Calculated properties

When the step in which adsorbed RhCl(CO)2 and adsorbed AlCl2 react to give adsorbed Rh(CO)2 and adsorbed AlCl3 on Al/Rh-terminated RhAl(110) is calculated with rev-vdW-DF2 (remark: close to its periodic image, so may depend on the cell's size; the saddle is only one stage's, and another may be higher; DFT didn't follow the whole path), the r(Rh···Cl) of the scissile bond in the transition structure is 4.37 Å, the d(Cl–Al) at the transition state for the incipient bond is 2.26 Å, the abs(ν_imag) at the TS, rigid slab is 24 1/cm, the net atomic Bader charges summed over the adsorbate in the transition state is -0.80 e and the zero-point energy contribution to the forward activation barrier is 0.00 eV.
We ran HSE06 ΔSCF on r²SCAN geometries on an O atom (of a hydroxyl; neighbours In at 2.19 Å (which has 6 O), In at 2.20 Å (6 O), Zn at 2.27 Å (4 O); H at 0.981 Å; 0.98 Å from the defect) at interstitial H (charge +1; as a hydroxyl; nearest metals In at 2.6 Å, In at 2.6 Å, Zn at 2.8 Å, Ga at 3.0 Å and Ga at 3.0 Å) in low-density amorphous InGaZnO4 (5.53 g/cm³) (remark: a learned potential made the glass; without the cell's charged background, about 0.2 eV higher per unit of positive charge) and found that its O 1s core-level shift (CLS) from the mean O binding energy in the pristine film is 1.81 eV.
We ran r²SCAN+rVV10 on a C atom (in C4F4; bonded to F and C, and to O of the surface) of reacted hexafluorobutadiene (split into C4F4 (on O and Zr) and 2 × F (on Zr)) on bare, unpassivated (-111) surface of the monoclinic polymorph of ZrO2 (coverage 0.75 per nm²) (remark: other products may be lower) and found that its length of the C–F bond is 1.30 Å, its C–C bond length is 1.44 Å, its adsorbate–surface C–O bond length is 1.23 Å and its height h above the top non-H atom of the adsorbate-free slab is 1.4 Å.
We ran r²SCAN on tetragonal LuOs2Si2 (space group I4/mmm) (r2SCAN structure) and found that its average carrier speed at the Fermi level is 5.45 ×10⁵ m/s.
We ran rev-vdW-DF2 on solid GeH4 (molecular crystal, space group P212121, 4 formula units per primitive cell) (remark: this method missed its lab check on differences between like compounds; probably too high, as the crystal has no thermal expansion or disorder) and found that its entropy change on sublimation at 298 K and 1 bar is 108 J/(mol K).
When the gas-phase dissociative electron attachment e⁻ + GaHMe → GaMe + H⁻ is calculated with B2GP-PLYP-D3(BJ)//ωB97X-D3(BJ) (remark: not checked against measurements), the thermochemical onset at 0 K is 1.03 eV.
We ran rev-vdW-DF2//r²SCAN+rVV10 on the reaction Hf(MeCp)2Me(OMe) → Hf(MeCp)2(OMe)* + Me* (Hf(MeCp)2Me(OMe) = methoxo(methyl)bis(methylcyclopentadienyl)hafnium) on bare tungsten(110) (1.13 nm² cell) (remark: not checked against measurements) and found that its reaction energy with the products still adsorbed and the surface annealed, referenced to the separated reactants is -3.72 eV.
We ran r²SCAN on an O atom (bonded to 3 In and 1 Ga; 3.04 Å from the defect) at interstitial H (charge -1; as a hydroxyl; nearest metals Zn at 2.4 Å, In at 2.6 Å, In at 2.7 Å, In at 2.7 Å and In at 2.8 Å) in amorphous In-Ga-Zn oxide (In:Ga:Zn = 5:1:3) (remark: not checked against measurements; a learned potential made the glass; it may ionize in a larger cell; metals trap two of the electrons, and in HSE06 such forms are almost never as stable as charge +1; without the cell's charged background, about 0.2 eV higher per unit of positive charge; with the core hole its sign may differ) and found that its O 1s binding energy shift without final-state effects, relative to the O average in the defect-free film is 0.13 eV and its initial-state O 1s core-level binding energy shift relative to the same atom in the defect-free structure is -0.12 eV.